First-principles data

Task: estimate the r²SCAN result for the Ga self-interstitial (Ga(i)) in monoclinic ZnGaInO4 (P2/m, No. 10) (no cation disorder, net spin moment 1 μB in charge state +2 and 0 μB in charge state +1, charge state +2 being a metastable configuration) (remark: one charge is never the lowest (negative U); the same atoms are lower as another defect; such barriers missed their lab check, and real ones can be far lower).
Answer: classical hole capture barrier at charge +1 from the configuration coordinate diagram 0.22 eV

Task: estimate the HSE06 result for Al on C's site in C (Fd-3m) (net spin 2 μB at charge +1 and 1 μB at charge 0) (remark: such barriers missed their lab check, and real ones can be far lower).
Answer: classical hole capture barrier at charge 0 from the configuration coordinate diagram 0.02 eV